Computed values

ωB97M-V//ωB97X-D3(BJ) run on gaseous Si(OMe)3(acac), name: (acetylacetonato)trimethoxysilane finished: C 2p share of the extra electron's orbital in the relaxed anion = 66 %, O 2p share of the extra electron's orbital in the relaxed anion = 21 %, H 1s share of the extra electron's orbital in the relaxed anion = 9 %, share of the extra electron's orbital in the relaxed anion that lies outside the free atoms' occupied shells = 4 %, root-mean-square radius of the extra electron's orbital in the relaxed anion = 2.0 Å